Computed values

O atom transfer from adsorbed MoOBr2 to the Si-terminated Mo3Si(110) surface, leaving MoBr2* was studied in RPBE//rev-vdW-DF2 (remark: this method puts whole depositions too far uphill), where its reaction energy (each species adsorbed separately) equals 0.04 eV. The 60 In atoms in amorphous In-Zn oxide (In:Zn = 5:1) (defect-free, quenched sample 1) was studied in r2SCAN meta-GGA (remark: such values missed their lab check, which had only other elements; a learned potential made the glass), where its mean size of the quadrupole coupling C_Q of ¹¹⁵In (over all) equals 210 MHz, its mean size of the quadrupole coupling C_Q of ¹¹⁵In (over the 3 bonded to 4 O) equals 211 MHz, its mean size of the quadrupole coupling C_Q of ¹¹⁵In (over the 19 bonded to 5 O) equals 228 MHz and its mean size of the quadrupole coupling C_Q of ¹¹⁵In (over the 38 bonded to 6 O) equals 202 MHz. the gas-phase dissociative electron attachment e⁻ + MoCp(CO)(NO) → MoCp(NO)⁻ + CO was studied in r2SCAN-D4//ωB97X-D3(BJ) (remark: not checked against measurements; the double hybrid and the other functionals disagree), where its thermochemical threshold energy at 0 K equals 1.00 eV. Within r2SCAN+rVV10, a 180° domain wall of (010) orientation in Hf0.125Zr0.875O2 in its polar orthorhombic Pca2_1 structure (tetragonal pattern uninterrupted at the wall, in-register polar layers, 216-site random-alloy model, one configuration only) (remark: not checked against measurements; a lower form on the path isn't counted) is found to have a wall energy of 341 mJ/m² and a mean barrier for the wall to move one step, held flat (with oxygen staying in its cation tetrahedron) of 19 mJ/m². Within r2SCAN+rVV10, the reaction Si-N + H2S → Si-SH + H-N of one molecule with one Si-N bond in amorphous Si3N4 (at one 1.82 Å bond picked for a low transition state, with the attacked Si bonded to 4 N, and the leaving N to 3 Si at angles of 90° and 134° to the bond, at the transition state) (remark: a learned potential made the glass; other bonds change too; the highest of 2 saddles) is found to have an imaginary wavenumber with the rest of the glass held still of 549 cm-1, a distance from the attacked Si to the leaving N of 3.22 Å, a distance from the attacked Si to the molecule's S of 2.43 Å, a distance from the molecule's S to the transferred H of 1.42 Å and a distance from the leaving N to the transferred H of 1.54 Å. Within r2SCAN-D4//ωB97X-D3(BJ), the Ru(CO)3⁻ + NH3 channel of dissociative attachment to Ru(CO)3(NH3) in the gas phase (remark: not checked against measurements) is found to have a thermochemical threshold energy at 0 K of -0.51 eV. Interstitial Ta in 2H-WS2 (P63/mmc) was studied in r2SCAN+rVV10 (remark: this charge state isn't settled), where its Bader charge of the Ta atom (defect charge 0) equals 1.49 e. Within r2SCAN meta-GGA, wurtzite AlN with Sc on 8.33% of the cation sites (stress-free, one quasi-random Al44Sc4N48 cell, lowest unconstrained path found for polarization reversal in 48 formula units) (remark: not checked against measurements) is found to have a switching barrier of 79.6 meV per formula unit. Within B3LYP-D4/C-PCM, the aqueous cleavage of the Ge-F bond of [GeF5-F]²⁻ by OH⁻ (3 further explicit waters, etchant at 1 mol/L, dissociative path) (remark: this method missed its lab check; continuum solvation is poor at so high a charge; rough, as its top isn't a saddle) is found to have a Gibbs energy rise at 25 °C (between the two points that set ωB97M-V's barrier) of 139.5 kJ/mol. Within ωB97M-V//ωB97X-D3(BJ), the gas-phase dissociative ionization e⁻ + GeMe3(OPh) → GeMe2(OPh)⁺ + CH3 + 2 e⁻ (remark: not checked against measurements) is found to have a thermochemical threshold energy at 0 K of 9.79 eV. electron-impact ion-pair formation from gas-phase IrBr3 giving IrBr2⁺ and Br⁻ was studied in ωB97M-V//ωB97X-D3(BJ) (remark: not checked against measurements; a ground state's spin is unsure), where its thermochemical threshold energy at 0 K equals 8.35 eV. 1H-MoS2 monolayer, free-standing, with one top-side S point vacancy and one Ni atom was studied in HSE06+rVV10 on r2SCAN+rVV10 geometries (remark: the same calculation in r2SCAN+rVV10 missed its lab check), where its binding energy (at its deepest site, against the free atom, positive if bound) equals 3.56 eV, its energy relative to the free atom (at the transition state for passing through) equals 0.65 eV, its energy relative to an adatom on the pristine sheet (at its deepest site) equals -1.26 eV and its energy relative to an adatom on the pristine sheet (at the transition state for passing through) equals 2.96 eV.